DFT results

Q: What does transition-state theory on HSE06-D3(BJ)//r2SCAN+rVV10 give for the reaction Si-H* + Si2Cl6 → Si-Si(SiCl3)Cl2* + HCl (ligand exchange on a hydrogen-ended surface; SiCl3 = trichlorosilyl) on Si(100)-(2×1), with one H on each dimer atom (1.18 nm² cell) (remark: not checked against measurements)?
A: The log10[k(300 °C)/s⁻¹], starting from the adsorbed state is -2.8 and the log10[k(400 °C)/s⁻¹], starting from the adsorbed state is -0.5.

Q: What does r2SCAN+rVV10 give for a C atom (bonded to O and Mo, and to O of the surface) of intact adsorbed Mo(CO)6 on bare m-HfO₂(-111) surface (adsorption density 0.76 nm⁻²)?
A: The length of the C–O bond is 1.27 Å, the length of the C–Mo bond is 2.20 Å, the C(adsorbate)-O(surface) bond distance is 1.33 Å and the vertical distance above the highest heavy atom of the adsorbate-free surface is 1.2 Å.

Task: estimate the rev-vdW-DF2 with spin-orbit coupling result for monolayer H-WTe2 on a polar monolayer of α-In2Se3 (2×2 on √3×√3 cells, rotated by 30°, the polar layer strained to fit, as the polar layer's dipole switches from away from H-WTe2 to toward it) (remark: not checked against measurements; rough, as the gap is nearly or fully closed).
Answer: change in the mean electrostatic potential at H-WTe2's atoms relative to the polar layer's 0.724 V

Q: What does optB88-vdW//rev-vdW-DF2 give for CCN* → CN* + C* on Si-terminated CoSi₂(111) (remark: not checked against measurements; the surface itself rearranges)?
A: The ΔE of reaction with adsorbates at infinite separation is 0.80 eV.

Task: estimate the RPBE//rev-vdW-DF2 result for WOCl₄(a) + H(a) → WOCl₃(a) + HCl(a) on tetragonal WSi₂(112) (Si-terminated) (remark: the saddle is only one stage's, and another may be higher; a lower path, on which other bonds change too, may exist; the barrier may be far too high, as the path may not begin at the reactant's lowest pose; DFT didn't follow the whole path).
Answer: activation energy Ea (reference: reactants adsorbed separately) 1.99 eV

Task: estimate the r2SCAN ΔSCF on r2SCAN+rVV10 geometries result for a Si atom (in H2ISi; bonded to 2 H and I, and to O of the surface) of reacted SiH2I2 (split into H2ISi (on O and Zr) and I (on Zr)) on bare monoclinic ZrO2(-111) (coverage 0.75 per nm²) (remark: its lab check passed, but had no case like this; other products may be lower).
Answer: Si 2p3/2 core-level binding energy (CLBE, from the surface's pre-adsorption vacuum level, aligned to one measured peak) 106.87 eV

Q: What does ωB97X-D3(BJ) give for gaseous SbF4⁺ (singlet, cation of: antimony tetrafluoride)?
A: The net Hirshfeld charge on the Sb atom is 1.30 e and the Hirshfeld partial charge on each fluorine atom is -0.07 e.

Task: estimate the r²SCAN result for an In atom (bonded to 5 O; to 6 O without the defect; 2.59 Å from the defect) at interstitial H (charge +1; as a hydroxyl; nearest metals Ga at 2.4 Å, Zn at 2.6 Å, In at 2.6 Å, Ga at 3.1 Å and Ga at 3.5 Å) in amorphous mixed oxide of indium, gallium and zinc in the atomic proportions 1:1:4 (remark: such values missed their lab check, which had only other elements; a learned potential made the glass).
Answer: ¹¹⁵In quadrupolar coupling constant C_Q -236 MHz and EFG asymmetry parameter η 0.53

Task: estimate the RPBE result for Cu on Si's site in RhSi (Pnma) (remark: not checked against measurements).
Answer: formation energy relative to the most stable Cu site in the extreme Rh-rich limit, where a native defect has zero formation energy 0.00 eV, formation energy relative to the most stable Cu site in the extreme Si-rich limit, where a native defect has zero formation energy 3.35 eV and relative formation energy of Cu (most stable site = 0) at chemical potentials midway between the two limits 0.52 eV

Task: estimate the ωB97M-V//r2SCAN+rVV10 result for the reaction O-H* + GeCl4 → O-GeCl3* + HCl on amorphous SiO2 with 4.1 OH per nm² (1.45 nm² cell) (remark: r2SCAN+rVV10 missed its lab check on barriers; a higher saddle may lie on the way; one patch of a glass that a learned potential made; the slab has a lower form).
Answer: apparent barrier (transition state vs. separated reactants) 0.50 eV

Task: estimate the optB86b-vdW result for an antiparallel bilayer of MoS2 midway between AbA BaB and AbA CbC stacking (sites lettered from the bottom, anions in capitals) (remark: not checked against measurements; sensitive to the choice of valence shells).
Answer: relative stacking energy (AbA BaB set to zero) 20.16 meV per unit cell and interlayer separation measured between the facing planes of atoms 3.185 Å

Q: What does LAK on r2SCAN geometries give for an O atom (neighbours Ga at 1.85 Å (which has 3 O), Ga at 1.90 Å (4 O), Zn at 1.96 Å (4 O); 3.06 Å from the defect) at an O vacancy (charge +1; the missing O was bonded to 1 Ga and 3 Zn; nearest metals Ga at 1.8 Å, Zn at 2.1 Å, Zn at 2.7 Å, Ga at 2.8 Å and Zn at 3.1 Å) in amorphous Ga-Zn-O with Ga:Zn = 1:1 (remark: not checked against measurements; a learned potential made the glass; this form is never the stable one in HSE06)?
A: The isotropic hyperfine interaction constant of the ¹⁷O nucleus is -46.2 MHz, the ¹⁷O hyperfine principal value (smallest in magnitude) is -34.6 MHz, the ¹⁷O hyperfine coupling Ayy (intermediate-magnitude principal value) is -34.9 MHz and the ¹⁷O hyperfine tensor eigenvalue of greatest magnitude is -69.1 MHz.

Q: What does r²SCAN give for Al₂O₃ (aluminum oxide) (R-3c) (corundum-type, uniaxial strain ⊥ (11-20), laterally clamped)?
A: The true stress at 1.2% tensile strain is 5.85 GPa, the true stress at 3% tensile strain is 14.0 GPa, the true stress at 6% tensile strain is 25.8 GPa, the true stress at 9% tensile strain is 34.7 GPa and the true stress at 12% tensile strain is 40.4 GPa.

Q: What does r2SCAN+rVV10//rev-vdW-DF2 give for the surface reaction AlH(CH₃)₂Cl* + Ti(CH₃)Cl₂* ⟶ Al(CH₃)₂Cl* + TiH(CH₃)Cl₂* on the Al-terminated Al₃Ti(110) slab (remark: the same calculation in rev-vdW-DF2 missed its lab check; may include the slab's own magnetism; the program warned about an electronic state; only an estimate, as no saddle converged)?
A: The activation energy Ea (reference: reactants adsorbed separately) is 0.97 eV.

Task: estimate the r2SCAN+rVV10//rev-vdW-DF2 result for CH₃NH on the Co/Si-terminated (100) surface of CoSi (remark: the same calculation in rev-vdW-DF2 missed its lab check; the slab's lower magnetic state isn't used).
Answer: formation energy taking CH₄(g), NH₃(g) and H₂(g) as reference states -0.11 eV

Task: estimate the PBE0-D3(BJ)//ωB97X-D3(BJ) result for the gas-phase dissociative ionization e⁻ + ReO2(OH) → ReO(OH)⁺ + O + 2 e⁻ (remark: not checked against measurements).
Answer: thermochemical onset at 0 K 15.13 eV

Q: What does binary-encounter-Bethe (BEB) theory on Hartree-Fock orbitals with an ωB97M-V threshold give for gaseous Rh(NH2)(OAc)2 (name: bis(acetato)(amido)rhodium) (remark: not checked against measurements; its ionization threshold is unsure; Hartree-Fock's electronic state may differ from DFT's)?
A: The electron collisional ionisation rate coefficient in a Maxwellian plasma with kT_e = 2 eV is 3.6e-16 m³/s, the electron collisional ionisation rate coefficient in a Maxwellian plasma with kT_e = 3 eV is 2.9e-15 m³/s, the electron collisional ionisation rate coefficient in a Maxwellian plasma with kT_e = 5 eV is 2e-14 m³/s and the electron collisional ionisation rate coefficient in a Maxwellian plasma with kT_e = 10 eV is 1.2e-13 m³/s.

Q: What does r²SCAN give for O at the fcc Ir Σ5 (210)[001] symmetric tilt GB (1 solute atom per 0.83 nm²) (remark: not checked against measurements; a lower, rearranged form isn't counted; the fracture surfaces are metastable)?
A: The solute energy at the most stable free-surface site on either side of the fracture, relative to substitutional solution in bulk Ir (negative = segregates) is -4.19 eV.

Q: What does scalar-relativistic r2SCAN give for a pair of neutral Si and Rh atoms in vacuum (spin-polarized (unrestricted), lowest state found)?
A: The expectation value of the total spin-squared operator S² at r = 0.2 Å is 0.77, the expectation value of the total spin-squared operator S² at r = 0.25 Å is 0.77, the expectation value of the total spin-squared operator S² at r = 0.3 Å is 0.78, the expectation value of the total spin-squared operator S² at r = 0.35 Å is 3.77, the expectation value of the total spin-squared operator S² at r = 0.4 Å is 3.75 and the expectation value of the total spin-squared operator S² at r = 0.45 Å is 3.75.

Task: estimate the ωB97X-D3(BJ) result for gaseous VO2F⁻ (doublet, anion of: fluorodioxovanadium).
Answer: V–O interatomic distance (central atom to ligand) 1.631 Å, vanadium–fluorine distance 1.842 Å, F-V-O bond angle 121 deg and O-V-O bond angle 118 deg

Q: What does transition-state theory on rev-vdW-DF2//r2SCAN+rVV10 give for the reaction C2H3O2* + H* → CH4 + CO2* at a full inhibitor layer of acetic acid (bound by AcOH + NH2* → C2H3O2* + NH3; 4.3 per nm²) on a-Si₃N₄ surface bearing 4.3 NH₂ groups and 4.3 NH groups per nm² (1.16 nm² supercell) (remark: r2SCAN+rVV10 missed its lab check on layers' densities and losses; its edge-sharing tetrahedra may be unusually reactive; one patch of a glass that a learned potential made; the slab has a lower form; with estimated vibrations)?
A: The log10 of the first-order rate constant of the forward reaction in s⁻¹ at 250 °C is -20.2.

Task: estimate the r2SCAN ΔSCF on r2SCAN+rVV10 geometries result for a Ru atom (bonded to 4 O, and to 2 Al and 2 Ru of the surface) of intact adsorbed RuO4 on clean (110)-oriented RuAl surface (adsorption density 1.00 nm⁻²) (remark: not checked against measurements; partly dissociated, with a bond stretched by over 18%; at best metastable, as a reacted form is lower; less sure for a transition metal in a compound).
Answer: ΔEB(Ru 3d5/2) relative to Ru bound to 4 O in RuO₄(g), with the adsorbate-free work function φ added to the Fermi-referenced EB -11.32 eV, Ru 3d5/2 BE shift due to initial-state effects, relative to Ru with bonds to 4 O in RuO₄ vapor, with the adsorbate-free surface's WF added -6.95 eV and core-hole screening part of ΔEB(Ru 3d5/2) relative to Ru coordinated by 4 O in RuO₄(g), with the adsorbate-free work function Φ added -4.37 eV

Task: estimate the rev-vdW-DF2 result for adsorbed CH₂F₂ on bare Ru(0001) (adsorbed without dissociation, 0.99/nm²) (remark: the same calculation in r2SCAN+rVV10 missed its lab check).
Answer: energy of adsorption, negative when adsorption is favorable -0.21 eV

Task: estimate the r2SCAN-D4//ωB97X-D3(BJ) result for formation of C3H5⁻ (allyl anion) and neutral Mn by DEA to gaseous Mn(allyl) (remark: not checked against measurements).
Answer: thermochemical onset at 0 K 1.20 eV

Q: What does ωB97M-V//ωB97X-D3(BJ) give for the gas-phase DEA channel Fe(CO)(NO) + e⁻ → Fe(CO)⁻ + NO (remark: not checked against measurements; spin-contaminated)?
A: The thermochemical onset at 0 K is 1.32 eV.

Q: What does detailed balance with unit sticking on r2SCAN+rVV10//rev-vdW-DF2 give for Al(C₂H₅)₂(acac) adsorbed on Al/Sc-terminated Al₃Sc(111) (acac: acetylacetonate) (remark: the same calculation in rev-vdW-DF2 missed its lab check on binding energies)?
A: The log₁₀ of the desorption rate coefficient in s⁻¹ at 200 °C is 3.5, the log₁₀ of the desorption rate coefficient in s⁻¹ at 300 °C is 6.4 and the log₁₀ of the desorption rate coefficient in s⁻¹ at 400 °C is 8.4.

Q: What does LAK on r2SCAN geometries give for an In atom (bonded to 5 O; to 6 O without the defect; 2.56 Å from the defect) at an O vacancy (charge 0; the missing O was bonded to 4 In; nearest metals In at 1.9 Å, In at 2.2 Å, In at 2.6 Å, In at 2.7 Å and Zn at 3.2 Å) in amorphous mixed oxide of indium, gallium and zinc in the atomic proportions 2:1:1 (remark: such values missed their lab check, which had only other elements; a learned potential made the glass)?
A: The ¹¹⁵In quadrupolar coupling constant C_Q is -82 MHz.

Q: What does r²SCAN give for polar orthorhombic (Pca21) ZrO2 with Gd on 6.25% of the cation sites and compensating vacancies on 1.56% of the O sites ((001) film at -1% biaxial strain, one quasi-random Zr30Gd2O63 cell, uniform polarization reversal with the polar and spacer layers swapping roles) (remark: the same calculation in r2SCAN+rVV10 missed its lab check; real films switch at far lower fields)?
A: The intrinsic coercive field for forward switching, from the steepest slope of the energy path is 5.0 MV/cm and the intrinsic coercive field from max. dE/dP along the path, backward switching is 5.0 MV/cm.

Q: What does harmonic transition-state theory on rev-vdW-DF2 give for cyclo[CCCHCHCHCH](ads) + O(ads) → cyclo[CCCCHCHCH](ads) + OH(ads) on Mo(321) (remark: this method missed its lab check on barriers; the barrier may be too low, as DFT didn't follow the whole path)?
A: The log10(kf/s⁻¹) at 200 °C, per site at unit coverages is -3.7, the log10(kf/s⁻¹) at 300 °C, per site at unit coverages is -0.9, the log10(kf/s⁻¹) at 400 °C, per site at unit coverages is 1.1 and the 300 °C reverse rate constant per site at unit coverages, log10(k/s⁻¹) is 4.8.

Task: estimate the HISS result for an O vacancy near the SiO₂/4H-SiC(11-20) interface (at a depth of 0.6 Å in amorphous SiO₂ from interface 1, 2-fold coordinated by Si) (remark: one site in one model; the same calculation in HSE06 missed its lab check).
Answer: U_eff = E(q+1) + E(q−1) − 2E(q) at q = +1 0.01 eV

Task: estimate the r2SCAN+rVV10 result for zinc blende AlN with Zr on 6.25% of the cation sites and compensating vacancies on 2.08% of the cation sites (stress-free, one quasi-random Al44Zr3N48 cell).
Answer: ECN of Al 4.0, average bond length lav of Al 1.894 Å, ECN of Zr 3.9, average bond length lav of Zr 2.047 Å, ECN of N 3.9 and average bond length lav of N 1.900 Å

Task: estimate the r²SCAN result for gamma-TiCu (remark: not checked against measurements).
Answer: Ti s-orbital share of the PDOS at EF 3 %, Ti p contribution to the projected density of states at the Fermi level 9 %, Ti-d fraction of the projected DOS at the Fermi energy 63 %, Cu s-orbital share of the PDOS at EF 4 %, Cu p contribution to the projected density of states at the Fermi level 15 % and Cu-d fraction of the projected DOS at the Fermi energy 6 %